Simulation summary

According to r2SCAN meta-GGA, Hf₃ON₃ (space group Pm-3m) has a calculated bandgap energy of 0.00 eV. According to HSE06 hybrid DFT, Sn₂ThO₆ (space group C2/m) has a calculated bandgap energy of 4.61 eV. At the r²SCANh level, Hf₄Rb₄Ge₃O₁₆ (space group Pc) shows a calculated bandgap energy of 4.81 eV. According to r²SCAN+U, LiNiSbO4 (space group Pmc21) has a calculated bandgap energy of 1.99 eV. At the DD-r²SCANH level, Al₄Be₆Si₈C₁₁N₄ (space group Cm) shows a calculated bandgap energy of 1.87 eV. At the r2SCAN meta-GGA level, PtSm₂BaO₅ (space group P4/mbm) (remark: 4f levels left out) shows a calculated bandgap energy of 2.94 eV. According to DD-r²SCANH with spin-orbit coupling, CuAu-ordered Ga₀.₅Al₀.₅N has a calculated bandgap energy of 4.90 eV. According to HSE06 hybrid DFT, LaBiO2Te (space group Cmcm) has a calculated bandgap energy of 1.64 eV. At the r²SCAN+rVV10 level, As2O2S (space group P21/c) shows a calculated bandgap energy of 2.58 eV. According to r²SCAN+rVV10, KBa3Bi4O12 (space group P-42m) has a calculated bandgap energy of 0.00 eV. According to r²SCAN+D4, Ta₄C₃S₂ (space group P-3m1) has a calculated bandgap energy of 0.00 eV. According to r²SCAN+rVV10, Be₃MgTe₄ (space group P-43m) has a calculated bandgap energy of 2.44 eV. At the r2SCAN meta-GGA level, MoMgYLiN₄ (space group Pc) shows a calculated bandgap energy of 2.89 eV. According to r2SCAN meta-GGA, MoVKO₆ (space group Cc) has a calculated bandgap energy of 2.74 eV. According to HSE06 hybrid DFT, Th₂ZnCsSbTe₄ (space group I4/mcm) has a calculated bandgap energy of 0.00 eV. At the HSE06 hybrid DFT level, LaMg5Sb9Se9S11 (space group Cm) shows a calculated bandgap energy of 2.00 eV. According to HSEsol, PtMgLi₄S₄ (space group P-1) (no spin) has a calculated bandgap energy of 1.95 eV. According to HSE06 hybrid DFT, Heusler SnZrRu₂ has a calculated bandgap energy of 0.48 eV. At the r²SCANh level, V₂CuO₆ (space group P2₁/c) shows a calculated bandgap energy of 2.13 eV. According to r²SCAN+U, VNbO₃F (space group Cc) has a calculated bandgap energy of 0.65 eV. At the DD-r²SCANH with spin-orbit coupling level, NaAsP2S6 (space group P1) shows a calculated bandgap energy of 2.92 eV. At the r²SCAN+rVV10 level, OsRu₂Ti₃P₃ (space group Cm) shows a calculated bandgap energy of 0.00 eV. According to HSE06 hybrid DFT, Mo₃W₈Ga₆Te₅Se₆S₁₇ (space group P3) has a calculated bandgap energy of 0.95 eV. At the HSE06 hybrid DFT level, Sr3CaB8O16 (space group Pba2) shows a calculated bandgap energy of 6.97 eV.